DFT results

Within r²SCAN+rVV10, a freestanding HfO<sub>2</sub> membrane with (101) faces and 8 cation layers, derived from the polar oIII polymorph (Pca2_1) (polar axis c, bare) (remark: not checked against measurements; it may have no barrier to the lower form; only metastable) is found to have an E<sub>vac</sub>(P+ face) − E<sub>vac</sub>(P− face) of -2.63 eV.
Within r²SCAN on r²SCAN+rVV10 geometries, a free-standing (101) film of 8 cation layers cut from polar orthorhombic (Pca21) Hf0.5Zr0.5O2 (polar axis c, Hf and Zr in alternate planes, with 1 H2O taken up on each face per 37 Å² cell) (remark: not checked against measurements; it may have no barrier to the lower form; sensitive to the arrangement of H; only metastable) is found to have an E<sub>vac</sub>(P+ face) − E<sub>vac</sub>(P− face) of -1.91 eV.
a free-standing (001) film of 12 cation layers cut from polar orthorhombic (Pca21) ZrO2 (polar axis c, with 1 × (OH⁻ added on the positive face and H⁺ added on the negative face) per 27 Å² cell) was studied in LDA on r²SCAN+rVV10 geometries (remark: not checked against measurements; sensitive to the arrangement of H), where its E<sub>vac</sub>(P+ face) − E<sub>vac</sub>(P− face) equals 0.30 eV.
Within PBEsol on r²SCAN+rVV10 geometries, a (0001) slab in vacuum with 10 cation layers cleaved from bulk wurtzite GaN (space group P6_3mc) (2×2 cell, with 3 × (F⁻ added on the positive face and H⁺ added on the negative face) per 35 Å² cell) (remark: not checked against measurements; sensitive to the arrangement of H) is found to have an E<sub>vac</sub>(P+ face) − E<sub>vac</sub>(P− face) of 3.73 eV.